We ran RPBE ΔSCF on r2SCAN+rVV10 geometries on a surface Co atom (bonded to 9 Co, and to Al of the adsorbate; level with the adsorbate-free surface's top heavy atom; one of 3 alike) beside reacted AlMeCl2 (split into CH3Al (on Co) and 2 × Cl (on Co)) on bare Co(0001) (coverage 1.19 per nm²) (remark: its lab check passed, but had no case like this; other products may be lower; about the mean of a spin-split line) and found that its Co 2p3/2 CLS relative to the substrate component is -0.10 eV.